Calculated properties

formula  symmetry  system  functional  remark  result
CaBi2O4  C2/c  holes  r2SCAN + SOC  The holes are so heavy that they may hop rather than move in bands, which the calculation assumes  maximum PF/τ at 300 K 4.5 ×10¹⁰ W/(m K² s); maximum PF/τ at 600 K 5.3 ×10¹⁰ W/(m K² s); maximum PF/τ at 900 K 5.6 ×10¹⁰ W/(m K² s)
ferroselite (FeSe2)  -  conduction electrons  HSE06 + SOC  -  maximum S²σ/τ at 300 K for abs(S) ≥ 100 μV/K 6.6 ×10¹⁰ W/(m K² s)